Computed values

A neutral Al-site vacancy (site 1 of 3) in Ti$_{2}$Al$_{5}$ [P$\bar{1}$, no. 2] (supercell of 28 atoms) was studied in rev-vdW-DF2, where its mean density of states in a window of roughly ±0.4 eV centred on E$_{F}$ equals 0.669 states/eV per atom.
Within HSEsol, Ca5Ir3O12 [P-62m] is found to have a mean density of states in a window of roughly ±0.4 eV centred on E$_{F}$ of 0.275 states/eV per atom.
Within AM05, a neutral Mg-on-In antisite defect in Mg$_{2}$NbIn [P4/mmm, no. 123] (supercell of 32 atoms) is found to have a mean density of states in a window of roughly ±0.4 eV centred on E$_{F}$ of 0.436 states/eV per atom.
YRh$_{2}$Sn [I4/mmm, no. 139] was studied in AM05, where its mean density of states in a window of roughly ±0.4 eV centred on E$_{F}$ equals 0.487 states/eV per atom.
Co-site Cd in Mn$_{2}$FeCoN$_{4}$ [I$\bar{4}$, no. 82] (1 out of 4) was studied in HSE06, where its mean density of states in a window of roughly ±0.4 eV centred on E$_{F}$ equals 0.262 states/eV per atom.
Nb-site W in Nb$_{3}$Rh [Pm$\bar{3}$n, no. 223] (dopant: W, 8.33%) was studied in r2SCAN+SOC, where its mean density of states in a window of roughly ±0.4 eV centred on E$_{F}$ equals 0.855 states/eV per atom.
In$_{2}$AlSb$_{3}$ [Cmc2$_{1}$, no. 36] was studied in MS0, where its mean density of states in a window of roughly ±0.4 eV centred on E$_{F}$ equals 0.344 states/eV per atom.
Within r2SCAN, a neutral In-on-Al antisite (site 1 of 3) in Sc6InAl5 [Immm] (24-atom cell) is found to have a mean density of states in a window of roughly ±0.4 eV centred on E$_{F}$ of 0.512 states/eV per atom.